Computed values

WMoS4 (R3m, No. 160) by SevenNet-l3i5+D3(BJ) (machine-learned potential) => mean atomic volume 17 Å³ per atom